Computed values

At the r2SCAN on r2SCAN+rVV10 geometries level, a surface O atom (bonded to 2 Hf, and to Si of the adsorbate; 0.2 Å above the adsorbate-free surface's top heavy atom) beside reacted Si2Cl6 (split into Cl4Si2 (on Hf and O) and 2 × Cl (on Hf)) on bare, unpassivated (1̄11) surface of the monoclinic polymorph of HfO₂ (adsorption density 0.76 nm⁻²) (remark: other products may be lower) shows an O Bader charge (ground state) of -1.51 e and a Bader charge of O with the core hole (hole charge included) of -0.89 e.
According to r2SCAN on r2SCAN+rVV10 geometries, a surface O atom (bonded to Si, and to In of the adsorbate; 0.4 Å below the adsorbate-free surface's top heavy atom; one of 2 alike) beside the adsorbed product of the step O-H* + O-InMe2* → (O)2InMe* + CH4 (earlier: InMe3 binds at O-H and loses Me as CH4) on amorphous SiO2 with 4.1 OH per nm² (coverage 0.69 per nm²) (remark: one small patch, and a learned potential made the glass; the surface is metastable, as it has a lower form; the product may have lower forms) has an O Bader charge (ground state) of -1.46 e, a Bader charge of O with the core hole (hole charge included) of -0.83 e and an initial-state O 1s CLS range over like atoms (max − min) of 0.15 eV.
At the r²SCAN level, the point defect C_O in beta-Ga₂O₃ (charge state 0, at the O site coordinated by 3 Ga at 1.84–1.94 Å) shows a Bader effective charge of an individual O atom at a distance of 1.6 Å from the defect center of -1.15 e, a mean Bader charge on 2 Ga atoms at 1.9 Å from the defect centre of 1.70 e, a Bader effective charge of an individual Ga atom at a distance of 2.0 Å from the defect center of 1.81 e, a mean Bader charge on 2 O atoms at 2.8 Å from the defect centre of -1.30 e, a mean Bader charge on 2 O atoms at 2.9 Å from the defect centre of -1.31 e and a mean Bader charge on 2 Ga atoms at 2.9 Å from the defect centre of 1.89 e.
According to r2SCAN on r2SCAN+rVV10 geometries, a surface O atom (bonded to Ga and In, and to O of the adsorbate; 2.3 Å below the adsorbate-free surface's top heavy atom) beside adsorbed atomic O on bare amorphous InGaZnO₄ substrate (adsorption density 0.86 nm⁻²) (remark: one small patch, and a learned potential made the glass; a bond of the surface opens; less sure, as electrons probably drifted into a level that the hole pulls down) has a Bader charge of O with the core hole (hole charge included) of -0.45 e.
According to r2SCAN on r2SCAN+rVV10 geometries, a surface O atom (bonded to 3 Al, and to Al of the adsorbate; 0.1 Å below the adsorbate-free surface's top heavy atom; one of 3 alike) beside intact adsorbed AlCl3 on clean α-Al₂O₃(0001) surface (adsorption density 0.73 nm⁻²) has an O Bader charge (ground state) of -1.68 e and a Bader charge of O with the core hole (hole charge included) of -0.97 e.
According to r2SCAN on r2SCAN+rVV10 geometries, an O atom (bonded to H and C, and to Ti of the surface; donating an H bond to N) of intact adsorbed iPrOH on bare TiN(100) (coverage 0.86 per nm²) has an O Bader charge (ground state) of -1.24 e.
According to r²SCAN, the point defect Rh_Hf in ZrHfO₄ (Pc, No. 7) (polar orthorhombic phase, Hf and Zr in alternate (001) planes, charge -3, atom: O with 1 Rh at 2.07 Å, 1 Hf at 2.08 Å and 2 Zr at 2.10 to 2.26 Å, 2.1 Å from the defect) has a net Bader charge on O in the ground state of -1.25 e and a change in O Bader charge relative to the perfect crystal of 0.09 e.
At the r²SCAN level, the point defect F_O in m-ZrO₂ (charge +1, on the O site with 3 Zr at 2.05 to 2.16 Å, atom: O with 4 Zr at 2.12 to 2.30 Å, 4.3 Å from the defect) shows a net Bader charge on O in the ground state of -1.35 e and a change in O Bader charge relative to the perfect crystal of 0.01 e.
At the r2SCAN on r2SCAN+rVV10 geometries level, an O atom (bonded to C and Si, and to Si of the surface) of intact adsorbed SiMe3(OMe) on pristine (010) facet of Pnma NiSi (smallest lattice constant b) (adsorption density 0.89 nm⁻²) (remark: the thin slab distorts; the surface is metastable, as it has a lower form) shows an O Bader charge (ground state) of -1.46 e, a Bader charge of O with the core hole (hole charge included) of -0.89 e and a change in adsorbate Bader electron population from the ground state to the core-hole state (overestimates electron transfer) of 0.34.
At the r2SCAN on r2SCAN+rVV10 geometries level, an O atom (bonded to C and Sn; one of 4 alike) of gaseous bis(acetylacetonato)tin (Sn(acac)2) (molecule in isolation) shows an O Bader charge (ground state) of -1.23 e, a Bader charge of O with the core hole (hole charge included) of -0.74 e and an initial-state O 1s CLS range over like atoms (max − min) of 0.33 eV.
At the r²SCAN level, an O atom (bonded to 1 Ti at 1.74 Å and 1 Hf at 2.12 Å with an angle of 151°; 1.7 Å from the defect's centre; 1.9 Å into the amorphous HfO2 from the electrode's outer plane) at a Ti vacancy (in the electrode's outer plane) in a stack of amorphous HfO₂ capacitor with TiN(001) electrodes and 5.2 excess O atoms per nm² (remark: one small model of the interface; the stack has a lower, rebuilt form; atoms move off their sites) shows an O Bader charge (ground state) of -1.16 e and an occupancy gain of the atom carrying the core hole (states within about ±1 eV of EF) of 0.00.